Computed values

| Crystal | Space group | Theory | Result |
|---|---|---|---|
| monoclinic tungstia | No. 14 | an optimally tuned hybrid (PBE-based) | tuned short-range exact-exchange mixing parameter 21.7 %; spread of the Wannier function used for tuning 1.13 Å² |
| tetragonal GaHf2Sb3 | No. 115 | derived from r2SCAN+rVV10, and from the RPA on the lowest face (on RPBE's orbitals, with r2SCAN+rVV10's relaxation) | Gb/γs with b the interatomic spacing and γs from the RPA 18.5 |
| triclinic TiZr6Y17O36 | No. 1 | r2SCANh | density 5.22 g/cm^3; ΔE vs. competing phases 82 meV/atom |
| tetragonal PaB4 (211) | No. 127 | r2SCAN+rVV10 | work function 4.1 eV |
| monoclinic Nb2As4O15 | No. 4 | an optimally tuned hybrid with spin-orbit coupling | theoretical E_gap 6.8 eV |
| orthorhombic Rh4NiY2B4 | No. 69 | r²SCAN | bulk modulus B0 183 GPa |
| GeSeS | P21/c | r2SCAN+rVV10 | modulus of rigidity (G) 10 GPa; Young's modulus of elasticity 26 GPa |
| tetragonal ZnKAs | No. 129 | r²SCAN | bulk modulus B0 30 GPa |